Cu2 Lu1 (space group Fd3̄m, No. 227), in the unit cell of LuIr₂
functional: MS2
D(E) averaged from about 0.2 eV below to about 0.2 eV above E_F: 0.711 states/eV per atom

Pt1 W1 Zr6 (space group I4/mmm, No. 139), under uniaxial strain of -2.4% in the [110] direction, other dimensions fixed
functional: GAM
D(E) averaged from about 0.2 eV below to about 0.2 eV above E_F: 1.234 states/eV per atom
strain energy: 8.271 meV/atom
tension-positive uniaxial stress: -4.929 GPa

Bi1 Cu1 O4 (space group Cmmm, No. 65), under biaxial strain of +1% in the (001) plane
functional: HSE06 hybrid DFT
D(E) averaged from about 0.2 eV below to about 0.2 eV above E_F: 0.224 states/eV per atom
strain energy: 1.893 meV/atom
mean in-plane stress σ_∥ (positive = tensile): 2.589 GPa

Lu2RuAgC (space group P4/mmm), on the lattice of La2RuAgC
functional: HSE06 hybrid DFT
D(E) averaged from about 0.2 eV below to about 0.2 eV above E_F: 0.431 states/eV per atom

C1 Lu2 S1 (space group P6₃/mmc, No. 194), in the unit cell of Sc₂CS
functional: HSE06 hybrid DFT
D(E) averaged from about 0.2 eV below to about 0.2 eV above E_F: 0.021 states/eV per atom

B1 Ga1 N1 Sb1 (space group P3m1, No. 156)
functional: HSE06 hybrid DFT
D(E) averaged from about 0.2 eV below to about 0.2 eV above E_F: 0.091 states/eV per atom

Ge2 Ni2 S1 Te3 (space group R3m, No. 160)
functional: DFT (PBEsol)
D(E) averaged from about 0.2 eV below to about 0.2 eV above E_F: 0.441 states/eV per atom

Nb3B4 (space group Immm)
functional: r2SCAN meta-GGA
D(E) averaged from about 0.2 eV below to about 0.2 eV above E_F: 0.279 states/eV per atom

Ga1 Pd1 Ru1 Ti1 (space group I4̄m2, No. 119)
functional: PBEsol+SOC
D(E) averaged from about 0.2 eV below to about 0.2 eV above E_F: 0.325 states/eV per atom
average v_F: 5.410 10⁵ m/s

Se3 Ta1 Te1 Zr1 (space group P3m1, No. 156), P = 4 GPa
functional: MS-B86bl
D(E) averaged from about 0.2 eV below to about 0.2 eV above E_F: 0.686 states/eV per atom

Ge2 Pb1 Si2 (space group Imm2, No. 44)
functional: r²SCAN+SOC
D(E) averaged from about 0.2 eV below to about 0.2 eV above E_F: 0.040 states/eV per atom

Mo4 Nb1 Ta1 (space group Cmmm, No. 65), +3% shear deformation between [100] and [001]
functional: vdW-DF2
D(E) averaged from about 0.2 eV below to about 0.2 eV above E_F: 0.489 states/eV per atom
strain energy: 6.033 meV/atom
shearing stress (τ): 3.638 GPa

CdSe (space group Fm-3m), -1.2% biaxial strain in the (110) plane
functional: vdW-DF-cx
D(E) averaged from about 0.2 eV below to about 0.2 eV above E_F: 0.287 states/eV per atom
average v_F: 3.878 10⁵ m/s
strain energy: 2.310 meV/atom
mean in-plane stress σ_∥ (positive = tensile): -1.401 GPa

EuCoGe3 (space group I4mm)
functional: r2SCAN meta-GGA
D(E) averaged from about 0.2 eV below to about 0.2 eV above E_F: 0.710 states/eV per atom
spin polarization near the Fermi level: 53.50 %
max. atomic spin moment m_s: 6.747 μB

Ge1 Ti1 V1 (space group I4/mmm, No. 139), under uniaxial strain of +1% in the [100] direction
functional: r²SCAN+SOC
D(E) averaged from about 0.2 eV below to about 0.2 eV above E_F: 0.519 states/eV per atom

Pd1 Ta2 (space group Fmmm, No. 69)
functional: r2SCAN meta-GGA
D(E) averaged from about 0.2 eV below to about 0.2 eV above E_F: 0.739 states/eV per atom
average v_F: 4.661 10⁵ m/s
unscreened plasma energy averaged over polarisation directions: 5.782 eV
direction-averaged ρλ: 8.405 10⁻¹⁶ Ω m²
energy difference ΔE with respect to the P4/nmm phase: 35.85 meV/atom

As1 La4 P1 Sb2 (space group P2/m, No. 10), under uniaxial strain of +1% in the [001] direction, other dimensions fixed
functional: r2SCAN meta-GGA
D(E) averaged from about 0.2 eV below to about 0.2 eV above E_F: 0.070 states/eV per atom
strain energy: 1.086 meV/atom
tension-positive uniaxial stress: 1.086 GPa

1T-NbTe2 (space group P-3m1), +2.25% uniaxial strain along [11-20]
functional: vdW-DF2
D(E) averaged from about 0.2 eV below to about 0.2 eV above E_F: 0.851 states/eV per atom
average v_F: 3.209 10⁵ m/s
strain energy: 3.193 meV/atom
tension-positive uniaxial stress: 1.449 GPa

BaAg3In (space group I4mm)
functional: DFT-LDA
D(E) averaged from about 0.2 eV below to about 0.2 eV above E_F: 0.440 states/eV per atom

Al1 B4 Re1 (space group P6/mmm, No. 191)
functional: HSE12s
D(E) averaged from about 0.2 eV below to about 0.2 eV above E_F: 0.233 states/eV per atom
arithmetic mean of the Voigt and Reuss shear moduli: 123.5 GPa
VRH Young's modulus: 322.0 GPa
c11: 630.6 GPa
c12: 198.9 GPa
c13: 71.21 GPa

α-ThSi2-type lanthanum disilicide (space group I4₁/amd, No. 141)
functional: r2SCAN meta-GGA
D(E) averaged from about 0.2 eV below to about 0.2 eV above E_F: 0.428 states/eV per atom

Ca1 Pt3 Sc2 (space group P4/mmm, No. 123)
functional: HSE12s
D(E) averaged from about 0.2 eV below to about 0.2 eV above E_F: 0.447 states/eV per atom

Ag1 Al5 Nb1 Ti1 (space group P4/mmm, No. 123)
functional: DFT (PBEsol)
D(E) averaged from about 0.2 eV below to about 0.2 eV above E_F: 0.772 states/eV per atom
arithmetic mean of the Voigt and Reuss shear moduli: 64.87 GPa
VRH Young's modulus: 165.0 GPa
c11: 188.2 GPa
c12: 120.0 GPa
c13: 69.20 GPa

MgZrRhCu (space group F-43m)
functional: rSCAN
D(E) averaged from about 0.2 eV below to about 0.2 eV above E_F: 0.686 states/eV per atom
average v_F: 4.782 10⁵ m/s